1. Zr in the Ni matrix (T = 900 K): r²SCAN segregation free energy at grain boundaries (ΔF$_{seg}$) -1.076 eV, E$_{seg}$,min -1.243 eV, volume change per dissolved impurity atom 9.911 Å3